When Li substituting for Ag (next to 4 Ag and 12 Au) in SrAu8Ag3 (space group Cm) (16.7% Li) is calculated with r²SCAN+rVV10, the density of states within about 0.4 eV of the Fermi level is 0.263 states/eV per atom.
When a Ge atom occupying an Al lattice site (GeAl) (site 3 of 5) in ordered In<sub>0.5</sub>Al<sub>2.5</sub>N<sub>2</sub>P (space group Cm, No. 8) (1 in every 15 substituted) is calculated with BEEF-vdW (remark: doubtful: it includes the strain energy of another functional's geometry), the substitution energy is 2.07 eV.
We ran PBEsol on the (010) facet of PtNiGe<sub>2</sub> (platinum nickel germanide) (space group P2<sub>1</sub>/m, No. 11) (thickness t = 7.2 Å) and found that its work function is 4.76 eV.
We ran PBEsol on the (110) facet of intermetallic BaCuSn (space group C2/m, No. 12) (thickness t = 16.6 Å) and found that its surface energy is 0.82 J/m².
When VIr3 (space group Pm-3m) is calculated with LDA, the density of states within about 0.4 eV of the Fermi level is 0.671 states/eV per atom.
When a neutral P vacancy (VP) in a sheet of SiP (cell size N<sub>atoms</sub> = 64) is calculated with r2SCAN, the work function is 5.42 eV.
We ran PBEsol+DMFT on the (10-10) facet of intermetallic Mn<sub>3</sub>Sn (space group P6<sub>3</sub>/mmc, No. 194) (thickness t = 9.3 Å) and found that its largest lasting moment of a d shell in the paramagnet is 2.660 μB and its largest instantaneous moment of a d shell is 3.087 μB.
We ran PBEsol on the (110) facet of MgSO<sub>4</sub> (space group I4<sub>1</sub>/amd, No. 141) (thickness t = 9.3 Å) and found that its ionization potential is 7.96 eV.
We ran r²SCAN+SOC on intermetallic CaIrSn (space group P-62m, No. 189) and found that its density of states within about 0.2 eV of the Fermi level is 0.487 states/eV per atom.
We ran HSE12s on Hf<sub>3</sub>Zr<sub>2</sub>CN<sub>4</sub> (space group I4/mmm, No. 139) and found that its density of states within about 0.2 eV of the Fermi level is 0.236 states/eV per atom.
When the (100) facet of InBi<sub>3</sub>Te<sub>4</sub> (indium bismuth telluride) (space group I4/mmm, No. 139) (thickness t = 12.8 Å) is calculated with HSE03, the calculated band gap is 0.00 eV.
We ran PBEsol on a (10-11) film of intermetallic Ba<sub>2</sub>Sr<sub>7</sub> (~10 Å thick ({811} of the parent cubic lattice), outermost Sr replaced by Ca) and found that its mean distance to the nearest neighbour is 3.959 Å, its height between the outermost atoms is 9.182 Å and its distance from a replaced site to the nearest atom of the rest of the film is 3.711 Å.
When a neutral Cu-on-Mg antisite (site 1 of 3) in Mg6CuGaO8 (space group P4/mmm) (32-atom cell, from the pure elements) is calculated with MS-B86bl (remark: doubtful: it includes the strain energy of another functional's geometry), the defect formation energy is 4.14 eV.
When a neutral Ir vacancy (4-fold site) in SrIr2In2 (space group P4/nmm) (30-atom cell, from the pure elements) is calculated with HSE06 (remark: doubtful: it includes the strain energy of another functional's geometry), the defect formation energy is 0.04 eV.
We ran r2SCAN on the (100) surface of WMo8 (space group I4/mmm) (9.4 Å film) and found that its density of states within about 0.2 eV of the Fermi level is 0.916 states/eV per atom.
We ran r2SCAN on a Ni atom occupying a Zn lattice site (NiZn) in sphalerite (ZnS) (1 in every 16 substituted) (remark: doubtful: the run may have ended in a false, metastable or unconverged electronic or spin state) and found that its substitution energy is 1.88 eV.
When a neutral niobium vacancy (Vac(Nb)) in NbVGe2Sb2 (space group No. 99) (24-site supercell) is calculated with HISS+SOC, the density of states within about 0.4 eV of the Fermi level is 0.221 states/eV per atom.
When the (100) facet of Nb<sub>2</sub>NiGe<sub>2</sub> (niobium nickel germanide) (space group C2/m, No. 12) (thickness t = 8.6 Å) is calculated with PET-OMat-S (machine-learned potential), the surface energy is 1.66 J/m².
We ran HSE06 on a neutral Nb vacancy (VNb) (site 2 of 2) in Ti<sub>4</sub>Nb<sub>3</sub>N<sub>7</sub> (titanium niobium nitride) (space group C2/m, No. 12) (42 atoms per supercell, pure elements as reference) (remark: doubtful: it includes the strain energy of another functional's geometry) and found that its defect formation energy is 1.24 eV.
We ran vdW-DF-cx on AcLaS<sub>4</sub> (actinium lanthanum sulfide) (space group Cm, No. 8) (remark: doubtful: it includes the strain energy of another functional's geometry) and found that its energy of formation is -1.99 eV per atom.
We ran PET-OMAD-S (machine-learned potential) on Y<sub>3</sub>Se<sub>2</sub> (yttrium selenide) (space group R-3m, No. 166) and found that its volume is 25.5 Å³ per atom.
When a neutral Cd vacancy (VCd) (site 2 of 3) in ordered Mg<sub>0.125</sub>Cd<sub>0.75</sub>Zn<sub>0.125</sub>Se (space group P-42m, No. 111) (32 atoms per supercell, pure elements as reference) is calculated with r2SCAN, the defect formation energy is 3.92 eV.
We ran MS-B86bl on Ba2ScBiO6 (space group Fm-3m) and found that its calculated widest gap near the Fermi level is 2.366 eV and its calculated gap between filled and empty levels is 2.366 eV.
We ran MS-B86bl on a Ta atom occupying a Sn lattice site (TaSn) (3-fold site) in Sn<sub>3</sub>O<sub>4</sub> (tin oxide) (space group P2<sub>1</sub>/c, No. 14) (1 in every 12 substituted) (remark: doubtful: differences from other cells or methods may come from unequal k-meshes, smearings or other settings) and found that its largest spin moment on one atom is 0.441 μB.
When a (10-11) film of intermetallic CoNi<sub>2</sub>Al<sub>2</sub> (about 9 Å thick, orientation given in the ordered crystal's axes, with copper in place of the outermost aluminum) is calculated with PBEsol, the work function is 4.72 eV.
When Mg3PdZn (space group C2/m) is calculated with r2SCAN, the energy of formation is -0.33 eV per atom.
We ran PBEsol on an Ag atom occupying an Au lattice site (AgAu) in intermetallic BaMgAu<sub>2</sub>Ga (space group I-4m2, No. 119) (1 in every 10 substituted) and found that its density of states within about 0.4 eV of the Fermi level is 0.535 states/eV per atom.
We ran PBEsol on a neutral Co vacancy in CoNi3Ge4 (space group Pm) (32-atom cell) and found that its density of states within about 0.4 eV of the Fermi level is 0.343 states/eV per atom.
When a Co atom occupying a Mg lattice site (CoMg) in MgGeAs<sub>2</sub> (space group I-42d, No. 122) (1 in every 8 substituted) is calculated with HSE06, the calculated widest gap near the Fermi level is 1.417 eV, the calculated gap between filled and empty levels is 1.417 eV, the net spin moment of the cell is 3 μB and the largest spin moment on one atom is 2.548 μB.
We ran r2SCAN on intermetallic Mg<sub>2</sub>CdY<sub>3</sub>Cu<sub>3</sub> (space group Amm2, No. 38) and found that its transverse speed of sound in a polycrystal is 2.185 km/s and its elastic Debye temperature is 264.2 K.
We ran r2SCAN on the (010) surface of IrGaAl4 (space group I41/amd) (8.4 Å film) and found that its work function is 4.53 eV.
When ordered Cs<sub>0.5</sub>Rb<sub>0.5</sub>Ag<sub>3</sub>Te<sub>2</sub> (space group C2/m, No. 12) is calculated with r2SCAN, the transverse speed of sound in a polycrystal is 1.168 km/s and the elastic Debye temperature is 115.0 K.